DFT results

At the DFT (PBEsol) level, Ga3AlAs2Sb2 (space group P3m1, trigonal) shows an E_form of -0.21 eV per atom.
At the HSE06 hybrid DFT level, Au2AgSn3In2 (space group P-4m2, tetragonal) shows a volume of 22.6 Å³ per atom.
At the DFT (PBEsol) level, Ti3C2Ga MAX phase shows a mean density of states in a window of roughly ±0.4 eV centred on EF of 0.298 states/eV per atom, an arithmetic mean of the Voigt and Reuss shear moduli of 135.2 GPa, a VRH Young's modulus of 322.0 GPa, a C11 of 380.2 GPa, a C12 of 87.52 GPa and a C13 of 79.85 GPa.
At the SevenNet-l3i5 (machine-learned potential) level, MnCo5Pt2 (space group I4/mmm, tetragonal) shows a polycrystalline transverse sound velocity of 2.759 km/s and an elastic-constant Debye temperature TD of 395.2 K.
According to SevenNet-l3i5+D3(BJ) (machine-learned potential), In2Ga2Se3Te (space group R3m, rhombohedral) has a C44 of 6.88 GPa and a ν_VRH of 0.315.
According to DFT (PBEsol), GaAl5N4P2 (space group P3m1, trigonal) has an E_form of -0.85 eV per atom.
At the HSE06 hybrid DFT level, GaAl2P3 (space group P3m1, trigonal) (-3.6% biaxial (0001) strain at constant perpendicular cell length) shows a calculated energy band gap of 1.92 eV.
At the DFT-LDA level, ZnPdCu2 (space group P4/mmm, tetragonal) shows a volume of 12.2 Å³ per atom.
At the optB88-vdW level, Cu5AgSi (space group P4/mmm) shows a mean density of states in a window of roughly ±0.2 eV centred on EF of 0.345 states/eV per atom.
At the PET-OMat-S (machine-learned potential) level, Sc5Ni3 (space group P4/mmm, tetragonal) shows an incompressibility of 73 GPa.
At the r2SCAN meta-GGA level, Ni2Co3 (space group I4/mmm) shows a volume of 10.8 Å³ per atom.
At the MACE-MPA-0 (machine-learned potential) level, TaPd (space group Pmma, orthorhombic) shows an E_form of -0.25 eV per atom.